Simulation summary

Crystal & Symmetry & System & Method & Remark & Result \\
\hline
tetragonal Be3In2O4 & #113 & - & r2SCAN meta-GGA & - & formation energy -2.27 eV/atom \\
monoclinic Cu2MnTiO6 & #11 & - & r2SCAN+U & - & largest atomic moment 2.67 μB; magnetisation 0.00 T; lead of parallel spins over the best other order -16 meV per magnetic atom \\
orthorhombic W2Fe6C & #47 & transition: Curie & r2SCAN linear response & - & mean-field Curie temperature by linear response 1895 K; Curie-Weiss temperature by linear response 1866 K; magnon bandwidth by linear response 701 meV; spin-wave stiffness by linear response 518 meV Å² \\
B26C & P-42m & - & SCAN & - & density 2.52 g/cm³; states at Fermi level 0.06 per eV per atom \\
orthorhombic Zr4TaB2 & #59 & - & r2SCAN meta-GGA & - & density 7.88 g/cm³; energy above competing phases 62 meV/atom; cohesive energy 6.58 eV/atom; states at Fermi level 0.70 per eV per atom \\
orthorhombic Ti2GeO2 & #63 & - & r2SCAN meta-GGA & the magnetic order is undecided & magnetic moment 0.01 μB/atom \\
tetragonal Ba4As2Te & #122 & light: 638, lifetime: 1, gap: HSE06, bands: semilocal & a photovoltaic cell's simulation (drift-diffusion, with HSE06's gap and AMSET on r2SCAN's bands) & - & cell efficiency under the laser at 638 nm 47.8 %; open-circuit voltage under the laser at 638 nm 1.21 V; short-circuit current per watt under the laser at 638 nm 488 mA/W; fill factor under the laser at 638 nm 81 % \\
tetragonal Zr2GeO6 & #88 & - & r2SCAN meta-GGA & - & magnetic moment 0.00 μB/atom \\